| Crystal | System | Method | Remark | log10 of the net rate per site in s⁻¹ at 150 °C, for this reaction in the absence of competing ones | log10 of the net rate per site in s⁻¹ at 250 °C, for this reaction in the absence of competing ones | log10 of the net rate per site in s⁻¹ at 350 °C, for this reaction in the absence of competing ones |
|---|---|---|---|---|---|---|
| a-SiO2 with a surface OH coverage of 4.1 per nm² | reaction O-H* + Hf(NMe2)4 → O-Hf(NMe2)3* + HNMe2 (Hf(NMe2)4 = tetrakis(dimethylamido)hafnium) at a full inhibitor layer of 2,2,6,6-tetramethyl-3,5-heptanedione (enol) (bound by Hthd + OH* → C11H19O2* + H2O; 1.4 per nm²), lateral cell area 1.45 nm², under 10 Pa of gas | transition-state theory on optB88-vdW//r2SCAN+rVV10 | not checked against measurements; from a constrained structure, not a true saddle; one patch of a glass that a learned potential made; the reference layer relaxed to a lower form; the slab has a lower form; with estimated vibrations | -6.8 | -6.5 | -6.3 |
| clean Ru(0001) | reaction Ru(dmbd)(CO)3 → C9H9O3Ru* + H* (by C-H scission; Ru(dmbd)(CO)3 = tricarbonyl(2,3-dimethylbutadiene)ruthenium) at a full inhibitor layer of 3-hexyne (bound by hexyne → C6H9* + ½ H2; 3.2 per nm²), less one molecule per cell,, lateral cell area 1.57 nm², under 10 Pa of gas | transition-state theory on rev-vdW-DF2//r2SCAN+rVV10 | not checked against measurements; a product has no bond to the surface, and might desorb; assumes that the H is carried off; with estimated vibrations | -14.7 | -12.5 | -10.9 |